DFT results

DFT (LDA) predicts that Sn2Si6C2Ge5P (Cm) (far pair) has a DOS near E_F (about ±0.4 eV) of 0.176 states/eV per atom. optB88-vdW gives the neutral N interstitial in rhombohedral intermetallic IrCo2Al4 (R-3m, rhombohedral) (28-atom cell) a DOS near E_F (about ±0.4 eV) of 0.571 states/eV per atom. HISS predicts that Au replacing Pd in trigonal scandium palladium phosphide (ScPdP) (P31m, trigonal) (1 in 9) (remark: doubtful: the average over energy may be far from the value at the Fermi level itself, and can even change the other way) has a DOS near E_F (about ±0.4 eV) of 0.135 states/eV per atom. HSEsol predicts that a neutral Nb vacancy (site 2 of 3) in orthorhombic intermetallic TiNb5Mo6 (Immm, orthorhombic) (24-atom cell) has a DOS near E_F (about ±0.4 eV) of 0.780 states/eV per atom. DFT-HSE06 predicts that Rh3Ga5 (P-1) has a DOS near E_F (about ±0.4 eV) of 0.201 states/eV per atom. DFT-PBEsol predicts that Mn replacing Co in orthorhombic intermetallic Y4CoCu3 (Pmm2, orthorhombic) (1 in 4) has a DOS near E_F (about ±0.4 eV) of 0.897 states/eV per atom, a spin polarization near the Fermi level of -11.49 %, a net spin magnetization integrated over the cell of 3.026 μ_B and a maximum local spin moment of 3.008 μ_B. DFT-HSE06 gives Pb replacing Sc in AlB2-type scandium diboride (P6/mmm, hexagonal) (4.17% Pb) a DOS near E_F (about ±0.4 eV) of 0.221 states/eV per atom. DFT-HSE06 gives cubic intermetallic TiMo (Pm-3m, cubic) a DOS near E_F (about ±0.4 eV) of 1.323 states/eV per atom. DFT-HSE06 predicts that a neutral native Ge interstitial in monoclinic Au4GeBi2 (P21/m, monoclinic) (28-atom cell) has a DOS near E_F (about ±0.4 eV) of 0.319 states/eV per atom. optB86b-vdW predicts that a neutral Te-on-W antisite in NbWS3Te (Pm) (36-atom cell) has a DOS near E_F (about ±0.4 eV) of 0.442 states/eV per atom. DFT-HSE06 gives Sc replacing Ta (site 2 of 4) in hexagonal tantalum ruthenium aluminum carbide (Ta8RuAlC6) (P-6m2, hexagonal) (12.5% Sc) a DOS near E_F (about ±0.4 eV) of 0.292 states/eV per atom. HSEsol predicts that a neutral La vacancy in orthorhombic lanthanum ruthenium nitride (La2RuN3) (Immm, orthorhombic) (30-atom cell) has a DOS near E_F (about ±0.4 eV) of 0.397 states/eV per atom. DFT-r2SCAN predicts that a neutral Pd vacancy (9-fold site) in monoclinic intermetallic Ca3Pd4Bi2 (C2/m, monoclinic) (36-atom cell) has a DOS near E_F (about ±0.4 eV) of 0.306 states/eV per atom. DFT-HSE06 predicts that orthorhombic tantalum niobium tungsten phosphide (TaNb2WP4) (Pmm2, orthorhombic) has a DOS near E_F (about ±0.4 eV) of 0.275 states/eV per atom. DFT-PBEsol predicts that a neutral S vacancy (next to 1 Ag and 3 Cr) in rhombohedral silver chromium tantalum sulfide (Ag2Cr3TaS8) (R-3m, rhombohedral) (28-atom cell) has a DOS near E_F (about ±0.4 eV) of 0.187 states/eV per atom, a spin polarization near the Fermi level of 29.01 %, a net spin magnetization integrated over the cell of 17.98 μ_B and a maximum local spin moment of 2.736 μ_B. DFT-PBEsol predicts that Cu substituting for Pd (site 2 of 3) in YSc4Pd5 (P4/mmm) (1 in 20) has a DOS near E_F (about ±0.4 eV) of 0.689 states/eV per atom. DFT-r2SCAN predicts that a neutral C vacancy (next to 6 Ti) in Ti3MoC4 (R-3m) (32-atom cell) has a DOS near E_F (about ±0.4 eV) of 0.310 states/eV per atom. DFT-PBEsol predicts that Au replacing Cu in trigonal intermetallic Ni3CuAl6 (P3m1, trigonal) (1 in 4) has a DOS near E_F (about ±0.4 eV) of 0.230 states/eV per atom. DFT-r2SCAN gives neutral antisite Pt on the In sublattice in hexagonal intermetallic Hf6PtIn2 (P-62m, hexagonal) (27-atom cell) a DOS near E_F (about ±0.4 eV) of 0.831 states/eV per atom. DFT-r2SCAN gives a neutral native Sb interstitial in tetragonal calcium magnesium palladium antimonide (Ca2MgPd3Sb4) (P-4m2, tetragonal) (30-atom cell) a DOS near E_F (about ±0.4 eV) of 0.332 states/eV per atom. WC predicts that TaIrCuNi3 (R3m) has a DOS near E_F (about ±0.4 eV) of 0.958 states/eV per atom. DFT-r2SCAN predicts that a neutral Ba vacancy in cubic intermetallic BaPt4In (F-43m, cubic) (24-atom cell) has a DOS near E_F (about ±0.4 eV) of 0.581 states/eV per atom. DFT-HSE06 gives Ag substituting for Pt (site 2 of 3) in Pt3Al (P4/mbm) (1 in 24) a DOS near E_F (about ±0.4 eV) of 0.378 states/eV per atom. DFT-PBEsol gives neutral antisite Rh on the Nb sublattice in cubic intermetallic Nb6WRh (Pm-3, cubic) (32-atom cell) a DOS near E_F (about ±0.4 eV) of 0.976 states/eV per atom. DFT-PBEsol gives a neutral Hf vacancy (site 2 of 2) in rhombohedral hafnium vanadium carbide (Hf4VC5) (R-3m, rhombohedral) (30-atom cell) a DOS near E_F (about ±0.4 eV) of 0.283 states/eV per atom. r²SCAN+rVV10 predicts that vanadium replacing Mo in cubic intermetallic Mo3Zn (Pm-3n, cubic) (1 in 24) has a DOS near E_F (about ±0.4 eV) of 0.710 states/eV per atom. rev-vdW-DF2 predicts that a neutral Te vacancy (site 4 of 5) in rhombohedral InSb3SeTe5 (R3m, rhombohedral) (40-atom cell) has a DOS near E_F (about ±0.4 eV) of 0.225 states/eV per atom. DFT-HSE06 predicts that C replacing N (next to 6 V) in hexagonal niobium vanadium nitride (NbVN2) (P-6m2, hexagonal) (1 in 24) has a DOS near E_F (about ±0.4 eV) of 0.229 states/eV per atom. r²SCAN+rVV10+SOC predicts that the neutral N interstitial in trigonal intermetallic Zr3Co2In3 (P31m, trigonal) (24-atom cell) has a DOS near E_F (about ±0.4 eV) of 0.530 states/eV per atom. DFT-PBEsol gives a neutral Rh-on-Au antisite (next to 6 Rh and 8 Zn) in Rh2Au3Zn4 (P-3m1) (36-atom cell) a DOS near E_F (about ±0.4 eV) of 0.277 states/eV per atom. DFT-HSE06 predicts that cubic perovskite BaNbO3 (Pm-3m, cubic) (remark: doubtful: the k-mesh, or the interpolation on it, may be too coarse) has a DOS near E_F (about ±0.4 eV) of 0.254 states/eV per atom. DFT-PBEsol predicts that tetragonal strontium gold indium germanide (SrAuIn2Ge) (I4mm, tetragonal) has a DOS near E_F (about ±0.4 eV) of 0.302 states/eV per atom.